formula; theory; r_min(Mg–Mg) [Å]; shortest Mg-O distance [Å]; r_min(O–O) [Å]
asymmetric Σ3 (771)/(113) tilt boundary about [11̄0] in rock-salt-structured MgO; r²SCAN; 2.55; 1.86; 2.80